Calculated properties

Q: What does r2SCAN+rVV10 give for amorphous La-doped HfO2 (10 cation % La) (remark: a learned potential made the glass)?
A: The density is 9.076 g/cm³, the Young's modulus is 138 GPa, the mean coordination of the cations is 6.45, the bond length (mean) is 2.145 Å and the formation energy per atom is -3.74 eV/atom.

Q: What does a learned potential give for amorphous germanium-tellurium-sulfur (21 at.% Ge, 17.4 at.% Te and 61.6 at.% S)?
A: The density is 3.098 g/cm³, the atomic density (N) is 32.63 atoms/nm³ and the MCN is 2.444.

Q: What does r2SCAN give for cobalt-zirconium-boron amorphous alloy (72 at.% Co, 18 at.% Zr and 10 at.% B) (remark: a learned potential made the glass)?
A: The density is 8.098 g/cm³, the average coordination number Z is 12.2, the bond length (mean) is 2.586 Å and the formation energy per atom is -0.0662 eV/atom.

Task: estimate the r2SCAN+rVV10 result for amorphous Zr56Hf17Si17Y10 oxynitride with 15% N (remark: a learned potential made the glass).
Answer: density 5.707 g/cm³, Young's modulus 130 GPa, mean coordination of the cations 5.90, bond length (mean) 2.101 Å and formation energy per atom -3.25 eV/atom

Q: What does r2SCAN+rVV10 give for a-Hf-Zr-Y-O (cation ratio Hf:Zr:Y = 50:29:21) (remark: a learned potential made the glass)?
A: The density is 7.379 g/cm³, the Young's modulus is 140 GPa, the mean coordination of the cations is 6.41, the bond length (mean) is 2.155 Å and the formation energy per atom is -3.75 eV/atom.

Task: estimate the r2SCAN result for nickel-tantalum-phosphorus amorphous alloy (61 at.% Ni, 21 at.% Ta and 18 at.% P) (remark: a learned potential made the glass).
Answer: density 10.78 g/cm³, average coordination number Z 11.8, bond length (mean) 2.563 Å and formation energy per atom -0.362 eV/atom

Task: estimate the a learned potential result for a-Si-Sc-Al-Ti-O (cation ratio Si:Sc:Al:Ti = 36:28:26:10).
Answer: density 2.886 g/cm³, atomic density (N) 76.31 atoms/nm³ and average cation CN 4.662

Task: estimate the r2SCAN+rVV10 result for a-Sn-Al-Ga-Zn-O (cation ratio Sn:Al:Ga:Zn = 62:25:8:5) (remark: a learned potential made the glass).
Answer: density 5.815 g/cm³, Young's modulus 134 GPa, mean coordination of the cations 5.47, bond length (mean) 2.001 Å and formation energy per atom -2.07 eV/atom

Q: What does r2SCAN+rVV10 give for amorphous germanium-selenium-sulfur (35 at.% Ge, 45 at.% Se and 20 at.% S) (remark: a learned potential made the glass)?
A: The density is 3.848 g/cm³, the Young's modulus is 19.2 GPa, the average coordination number Z is 2.68, the bond length (mean) is 2.340 Å and the formation energy per atom is -0.227 eV/atom.

Q: What does r2SCAN+rVV10 give for amorphous tin-tellurium (11 at.% Sn and 89 at.% Te) (remark: a learned potential made the glass)?
A: The density is 5.932 g/cm³, the Young's modulus is 22.4 GPa, the average coordination number Z is 2.67, the bond length (mean) is 2.934 Å and the formation energy per atom is 0.0564 eV/atom.

Task: estimate the r2SCAN result for iron-tantalum-boron amorphous alloy (66 at.% Fe, 10 at.% Ta and 24 at.% B) (remark: a learned potential made the glass).
Answer: density 8.764 g/cm³, average coordination number Z 11.9, bond length (mean) 2.492 Å and formation energy per atom 0.00404 eV/atom

Q: What does r2SCAN+rVV10 give for a-Al-Mg-Ca-B-O (cation ratio Al:Mg:Ca:B = 53:24:17:6) (remark: a learned potential made the glass)?
A: The density is 2.938 g/cm³, the Young's modulus is 116 GPa, the mean coordination of the cations is 4.64, the bond length (mean) is 1.964 Å and the formation energy per atom is -3.14 eV/atom.

Task: estimate the r2SCAN+rVV10 result for amorphous silver-germanium-silicon-selenium (10 at.% Ag, 21 at.% Ge, 32 at.% Si and 37 at.% Se) (remark: a learned potential made the glass).
Answer: density 4.492 g/cm³, Young's modulus 45.0 GPa, average coordination number Z 3.61, bond length (mean) 2.474 Å and formation energy per atom -0.0426 eV/atom

Q: What does r2SCAN+rVV10 give for a-Si-Al-Y-O (cation ratio Si:Al:Y = 52:30:18) (remark: a learned potential made the glass)?
A: The density is 3.167 g/cm³, the Young's modulus is 97.0 GPa, the mean coordination of the cations is 4.61, the bond length (mean) is 1.866 Å and the formation energy per atom is -3.19 eV/atom.

Task: estimate the r2SCAN+rVV10 result for a-Hf29Al3.5Mg2.8O61.4N3.2 (remark: a learned potential made the glass).
Answer: density 8.698 g/cm³, Young's modulus 146 GPa, mean coordination of the cations 6.05, bond length (mean) 2.080 Å and formation energy per atom -3.52 eV/atom

Q: What does r2SCAN+rVV10 give for amorphous Si50Al31B19 oxide (remark: a learned potential made the glass)?
A: The density is 2.299 g/cm³, the Young's modulus is 64.1 GPa, the mean coordination of the cations is 3.89, the bond length (mean) is 1.633 Å and the formation energy per atom is -2.92 eV/atom.